DFT results

- heavily vanadium-doped SiGe (F-43m, 1.5×10²¹ dopant atoms/cm³ on 6.25% of the germanium sites), ordered alloy, periodic array of neutral dopants, at the undoped r2SCAN lattice, no spin-orbit coupling: TASK on r2SCAN geometries (remark: not checked against measurements) mean position of the majority-spin V d resonance in the conduction band with respect to the valence band top 1.31 eV, onset of the majority-spin V d-derived states in the conduction band above the VBM 1.01 eV, upper edge of the majority-spin V d band in the conduction band, above the VBM 1.66 eV, filling fraction of the majority-spin V d state in the conduction band 0.0 %, V contribution to the V d level in the conduction band, majority-spin channel 58 %
- alpha-Al₂O₃ (R-3c), La_Al-Oᵢ, charge -2, atom: Al with 6 O at 1.86 to 1.92 Å, 3.3 Å from the defect: r2SCAN ΔSCF (remark: such values missed their lab check, which had only other elements) Al 2p core-level shift relative to the perfect crystal -0.96 eV, initial-state term of ΔEB(Al 2p) (defective minus perfect crystal) -0.95 eV, screening contribution to the Al 2p binding-energy shift with respect to the pristine crystal -0.01 eV
- amorphous In-Ga oxide (In:Ga = 1:2), In atom (with a share of the trapped electrons; neighbours O at 2.20, 2.26, 2.35, 2.48 and 2.64 Å; nearest metal In at 3.08 Å; 2.53 Å from the defect) at interstitial H (charge -1; as a hydroxyl; nearest metals Ga at 2.3 Å, Ga at 2.5 Å, In at 2.5 Å, Ga at 2.9 Å and In at 3.0 Å): r2SCAN meta-GGA (remark: such values missed their lab check, which had only other elements; a learned potential made the glass; metals trap two of the electrons, and in HSE06 such forms are almost never as stable as charge +1; includes a lasting rearrangement of the glass) indium-115 quadrupolar coupling C_Q -327 MHz, quadrupolar asymmetry parameter ηQ 0.53
- elementary step N₂H₄* → NH₂NH* + H* on C₂H₅-covered Ru(10-15) with 5.9 preadsorbed C₂H₅ per nm², 1.35 nm² cell: optB88-vdW//rev-vdW-DF2 (remark: the same calculation in rev-vdW-DF2 missed its lab check on clean surfaces' barriers; the layer has a lower arrangement that the search missed; the barrier may be too high, as the path starts above the reactants' lowest state; the search may have missed a lower arrangement of the layer; any barrier to entering the layer is left out) energy of the activated complex relative to the reactant in the gas phase -0.06 eV
- monoclinic (P21/c) ZrO2 with Y on 3.12% of the cation sites and V on 3.12% of the cation sites, stress-free, one quasi-random Zr30YVO64 cell: HSE06 on r2SCAN+rVV10 geometries (remark: not checked against measurements) energy above the polar orthorhombic phase (Pca2_1) -52.3 meV per formula unit
- gas-phase reaction between VOCl₃ and CH₃OH yielding the addition product V(CH₃O)(OH)Cl₃: ωB97M-V//ωB97X-D3(BJ) (remark: not checked against measurements) ΔH of reaction at 298 K 45.8 kJ/mol, Gibbs free energy of the products relative to the reactants at 100 °C and 1 bar 106.5 kJ/mol, Gibbs free energy of the products relative to the reactants at 200 °C and 1 bar 123.1 kJ/mol, Gibbs free energy of the products relative to the reactants at 300 °C and 1 bar 139.4 kJ/mol, Gibbs free energy of the products relative to the reactants at 400 °C and 1 bar 155.6 kJ/mol
- O₂(ad) → 2 O(ad) on the Me-amd-precovered Ir(111) surface, 2.5 Me-amd per nm², 1.61 nm² cell, Me-amd: N,N'-dimethylacetamidinate: r2SCAN+rVV10//rev-vdW-DF2 (remark: the same calculation in rev-vdW-DF2 missed its lab check on clean surfaces' barriers; the clean surface's cell may differ in width) change in transition-state energy from the clean surface, with both energies relative to the gas -0.42 eV
- 4H-SiC (P63mc), Sc on Si's site next to interstitial H, 4H polytype, charge -2, on the Si site with 4 C at 1.88 to 1.89 Å, atom: C with 3 Si at 1.80 to 1.83 Å and 1 Sc at 2.13 Å, 2.1 Å from the defect: r2SCAN meta-GGA QTAIM atomic charge of C in the ground state -2.64 e, Bader charge difference Δq of C (defective minus pristine crystal) 0.09 e
- aminated monoclinic HfO2(001), with 3.8 bridging NH2 and 3.8 bridging OH per nm², reaction N-H* + AlMe3 → N-AlMe2* + CH4 (first ligand exchange), 1.06 nm² cell: transition-state theory on HSE06-D3(BJ)//r2SCAN+rVV10 (remark: r2SCAN+rVV10 missed its lab check on barriers) log10 of the number of barrier crossings per second per free site from the gas at 1 Torr and 400 °C 4.2, log10 of the rate constant (s⁻¹) for reaction from the adsorbed state at 100 °C -1.0, log10 of the rate constant (s⁻¹) for reaction from the adsorbed state at 200 °C 1.9, log10 of the rate constant (s⁻¹) for reaction from the adsorbed state at 300 °C 3.8, log10 of the rate constant (s⁻¹) for reaction from the adsorbed state at 400 °C 5.2
- gaseous Cu(thd)2⁻, singlet, anion of: bis(2,2,6,6-tetramethyl-3,5-heptanedionato)copper: ωB97X-D3(BJ) shortest center-to-ligand Cu-O distance 2.073 angstrom, longest center-to-ligand Cu–O distance 2.103 angstrom, smallest O–Cu–O bond angle 89 deg, maximum O–Cu–O valence angle 124 deg
- wet-etch step in which H₃PO₄ in water breaks the Hf-O bond of the HfO₂ cluster model Hf(OH)₃-OHf(OH)₃, 2 further explicit waters, etchant at 1 mol/L, an alternative to the lowest path found, a path on which the metal first binds the new group: LC-ωPBE-D3(BJ)/SMD//B3LYP-D4 (remark: this method missed its lab check; the metal has fewer neighbors than in many solids, so may react far more easily than its film; the metal may hold too few waters; ωB97M-V's barriers on metals are below measured ones; forms with a further bridge, which can be much lower, were left out) Δ‡G at 25 °C (greatest increase from the reactants or any preceding local minimum) 50.5 kJ/mol
- bare rutile SnO₂(110), ordered monolayer of the thiol C6H6S (R-SH → RS* + H*, R = phenyl, H* on a surface anion), 2.33 molecules per nm², 1 per cell: rev-vdW-DF2 (remark: this kind of calculation missed its lab check; sensitive to the slab's thickness; such changes were mostly too negative) work function shift ΔΦ on coating (vacuum-level step, excluding band bending) -1.19 eV